Computed values

BeSiCSe, atomically thin sheet by PET-MAD-S 1.6 (machine-learned potential) => formation energy 0.25 eV/atom